[LAK on r²SCAN geometries] amorphous ternary oxide containing gallium and zinc in a mole ratio of 5 to 1, Ga atom (bonded to 5 O; 3.39 Å from the defect) at an O vacancy with one H 2.1 Å away (charge -1; as H on metal; the missing O was bonded to 3 Ga; the metals nearest to the vacant site are Ga at 1.5 Å, Ga at 1.6 Å, Ga at 2.1 Å, Ga at 3.2 Å and Zn at 3.3 Å) (remark: such values missed their lab check; a learned potential made the glass; metals trap two of the electrons): ⁷¹Ga QCC (C_Q) = 26.5 MHz